compound & case & method & remark & ΔBE(Cl 2p3/2) vs. Cl bonded to Al in AlCl$_3$(g) [eV] & initial-state term of ΔE$_B$(Cl 2p3/2) relative to Cl attached to Al in AlCl$_3$ gas [eV] & screening contribution to the Cl 2p3/2 binding energy shift with respect to Cl bound to Al in gaseous AlCl$_3$ [eV] \\
\hline
fluorinated ($\bar{1}$11) face of monoclinic-phase HfO$_2$ carrying 18.3 fluorine atoms per square nanometer & Cl atom (bonded to Al, and to Hf of the surface) of intact adsorbed AlCl3, θ = 0.76 nm⁻² & r2SCAN ΔSCF on r2SCAN+rVV10 geometries & not checked against measurements; the surface is metastable, as it has a lower form; a bond of the surface opens & 0.19 & 1.52 & -1.33 \\